Calculated properties

Crystal	Case	Theory	Remark	Log10 of the uptake rate on W(110) over that on Si3N4 (250 °C)
bare W(110) vs. amorphous Si3N4 (4.3 nm⁻² NH2, 4.3 nm⁻² NH)	initial uptake of MoCl5 after the inhibitor trichloro(propyl)silane (100 Pa; a full layer wherever it stays), precursor supplied at 10 Pa	transition-state theory on optB88-vdW//r2SCAN+rVV10 (no better than guessing on published processes)	r2SCAN+rVV10 missed its lab check on sticking probabilities; first steps on ideal surfaces, not a film's selectivity; one patch of a glass that a learned potential made; the slab has a lower form; this approach missed its lab check on selectivity; uptake on Si3N4 is rough; uptake on W(110) is rough	17.1